Simulation summary

DFT-r2SCAN gives CaC2-III in C2/m, no. 12 a min. NN distance for Ca of 2.569 Å.